ilmenite-type ZnSnO3 (R-3, rhombohedral) | r2SCAN | lattice thermal conductivity along a at 300 K by the Boltzmann equation in r2SCAN: 7.54 W/(m K) | lattice thermal conductivity along b at 300 K by the Boltzmann equation in r2SCAN: 7.54 W/(m K) | lattice thermal conductivity along c at 300 K by the Boltzmann equation in r2SCAN: 5.62 W/(m K) | free path beyond which half of the heat is carried at 300 K by the Boltzmann equation in r2SCAN: 43.2 nm | mean lattice thermal conductivity with one isotope of each element at 300 K by the Boltzmann equation in r2SCAN: 6.98 W/(m K) | share of the heat-carrying phonons' scattering that is by four-phonon collisions at 300 K by the Boltzmann equation in r2SCAN: 12.9 %
chalcopyrite ZnSiP2 (I-42d) | r2SCAN | lattice thermal conductivity along a at 300 K by the Boltzmann equation in r2SCAN: 27.68 W/(m K) | lattice thermal conductivity along b at 300 K by the Boltzmann equation in r2SCAN: 27.68 W/(m K) | lattice thermal conductivity along c at 300 K by the Boltzmann equation in r2SCAN: 27.84 W/(m K) | free path beyond which half of the heat is carried at 300 K by the Boltzmann equation in r2SCAN: 517.7 nm | mean lattice thermal conductivity with one isotope of each element at 300 K by the Boltzmann equation in r2SCAN: 28.70 W/(m K) | share of the heat-carrying phonons' scattering that is by four-phonon collisions at 300 K by the Boltzmann equation in r2SCAN: 5.7 %
Cd2 Mg1 O3 (Cmc21, orthorhombic) | r2SCAN | lattice thermal conductivity along a at 300 K by the Boltzmann equation in r2SCAN: 6.68 W/(m K) | lattice thermal conductivity along b at 300 K by the Boltzmann equation in r2SCAN: 8.25 W/(m K) | lattice thermal conductivity along c at 300 K by the Boltzmann equation in r2SCAN: 11.09 W/(m K) | free path beyond which half of the heat is carried at 300 K by the Boltzmann equation in r2SCAN: 71.2 nm | mean lattice thermal conductivity with one isotope of each element at 300 K by the Boltzmann equation in r2SCAN: 8.91 W/(m K) | share of the heat-carrying phonons' scattering that is by four-phonon collisions at 300 K by the Boltzmann equation in r2SCAN: 11.2 %
Al2 Hg1 Te4 (I-4, tetragonal) | r2SCAN | lattice thermal conductivity along a at 300 K by the Boltzmann equation in r2SCAN: 1.87 W/(m K) | lattice thermal conductivity along b at 300 K by the Boltzmann equation in r2SCAN: 1.87 W/(m K) | lattice thermal conductivity along c at 300 K by the Boltzmann equation in r2SCAN: 1.81 W/(m K) | free path beyond which half of the heat is carried at 300 K by the Boltzmann equation in r2SCAN: 95.5 nm | mean lattice thermal conductivity with one isotope of each element at 300 K by the Boltzmann equation in r2SCAN: 1.87 W/(m K) | share of the heat-carrying phonons' scattering that is by four-phonon collisions at 300 K by the Boltzmann equation in r2SCAN: 13.4 %